compound	method	closest N(ads)–Ru(surf) contact [angstrom]	closest C(ads)–Ru(surf) contact [angstrom]	longest C-N bond length in the adsorbate [angstrom]	d_C–C of the adsorbed species [angstrom]	N–Si bond distance in the adsorbate [angstrom]	longest Si-C bond length in the adsorbate [angstrom]
Si(CH₃)₃(N(C(CH₃)(NCH₃))(CH₃)) adsorbed on the (0001) surface of ruthenium	rev-vdW-DF2	2.09	2.13	1.55	1.53	1.84	1.89